Calculated properties

## wurtzite GaAs (P63mc)
CHGNet 0.3.0 (machine-learned potential) results
VRH shear modulus G: 5.30 GPa
VRH-averaged elastic modulus E: 14.87 GPa
elastic modulus C11: 41.18 GPa
elastic modulus C12: 12.57 GPa
elastic modulus C13: 18.87 GPa
elastic modulus C33: 53.26 GPa
expt.: GaAs (F-43m): Young's modulus 118 GPa; GaAs (phase not stated): shear modulus 46.6 GPa (isotropic average)

## HfZr2S6 (P-3m1)
MACE-MPA-0 (machine-learned potential) results
VRH shear modulus G: 58.36 GPa
VRH-averaged elastic modulus E: 142.3 GPa
elastic modulus C11: 271.9 GPa
elastic modulus C12: 50.18 GPa
elastic modulus C13: 8.11 GPa
elastic modulus C33: 138.2 GPa

## hexagonal Na3P (P63/mmc)
DFT-LDA results
VRH shear modulus G: 17.76 GPa
VRH-averaged elastic modulus E: 44.39 GPa
elastic modulus C11: 58.95 GPa
elastic modulus C12: 23.33 GPa
elastic modulus C13: 7.61 GPa

## B2 InRh
MACE-MPA-0 (machine-learned potential) results
VRH shear modulus G: 46.77 GPa
VRH-averaged elastic modulus E: 126.5 GPa
elastic modulus C11: 172.8 GPa
elastic modulus C12: 127.1 GPa
elastic modulus C44: 75.25 GPa
ν (Hill average): 0.352

## Pb2TiSiO6 (P4/mmm)
SevenNet-l3i5 (machine-learned potential) results
VRH shear modulus G: 94.56 GPa
VRH-averaged elastic modulus E: 244.3 GPa
elastic modulus C11: 360.5 GPa
elastic modulus C12: 108.2 GPa
elastic modulus C13: 143.5 GPa
elastic modulus C33: 261.2 GPa

## wurtzite CdTe (P63mc)
revPBE+D3(BJ) results
VRH shear modulus G: 9.91 GPa
VRH-averaged elastic modulus E: 27.67 GPa
elastic modulus C11: 56.62 GPa
elastic modulus C12: 40.93 GPa
elastic modulus C13: 33.72 GPa
expt.: CdTe (F-43m): shear modulus 14.2 GPa; CdTe (cubic, F-43m): Young's modulus 36.52 GPa

## C7Si (P3m1)
GGA-PBE results
VRH shear modulus G: 334.0 GPa
VRH-averaged elastic modulus E: 751.0 GPa
elastic modulus C11: 789.8 GPa
elastic modulus C12: 90.99 GPa
elastic modulus C13: 68.60 GPa

## TaNbCo6 (P4/mmm)
SevenNet-0 (machine-learned potential) results
VRH shear modulus G: 62.04 GPa
VRH-averaged elastic modulus E: 170.5 GPa
elastic modulus C11: 281.0 GPa
elastic modulus C12: 199.0 GPa
elastic modulus C13: 197.0 GPa
elastic modulus C33: 279.5 GPa

## FeMnB2 (Amm2)
SevenNet-0 (machine-learned potential) results
VRH shear modulus G: 88.50 GPa
VRH-averaged elastic modulus E: 235.4 GPa
ν (Hill average): 0.330
aggregate compressional wave velocity VP: 7.192 km s⁻¹
transverse acoustic velocity vT in polycrystalline form: 3.623 km s⁻¹
θD from elastic constants: 600.9 K

## ZnGeH6 (Imma)
PET-OMat-S (machine-learned potential) results
VRH shear modulus G: 17.80 GPa
VRH-averaged elastic modulus E: 43.79 GPa
ν (Hill average): 0.230
aggregate compressional wave velocity VP: 4.665 km s⁻¹
transverse acoustic velocity vT in polycrystalline form: 2.763 km s⁻¹
θD from elastic constants: 389.2 K

## Mg6AuCu (P4/mmm)
EAM (force field) results
VRH shear modulus G: 21.05 GPa
VRH-averaged elastic modulus E: 55.98 GPa
elastic modulus C11: 68.20 GPa
elastic modulus C12: 48.39 GPa
elastic modulus C13: 47.90 GPa
elastic modulus C33: 67.68 GPa

## PtCuNi (F-43m)
PET-OMat-S (machine-learned potential) results
VRH shear modulus G: 3.74 GPa
VRH-averaged elastic modulus E: 11.13 GPa
elastic modulus C11: 156.3 GPa
elastic modulus C12: 145.4 GPa
elastic modulus C44: 2.90 GPa
ν (Hill average): 0.488